A surface Al atom (bonded to 3 O, and to N of the adsorbate; 0.5 Å above the adsorbate-free surface's top heavy atom) beside reacted Ta(NMe2)5 (split into C8H24N4Ta (on Al and O) and C2H6N (on Al)) on clean α-Al₂O₃(0001) (coverage 0.73 × 10¹⁴ cm⁻²) was studied in HSE06 ΔSCF on r²SCAN+rVV10 geometries (remark: its lab check passed, but had no case like this; its calibration, in a metal, may not carry over; other products may be lower), where its Al 2p3/2 binding energy (referenced to the vacuum level of the adsorbate-free surface, calibrated to one measured line) equals 77.24 eV.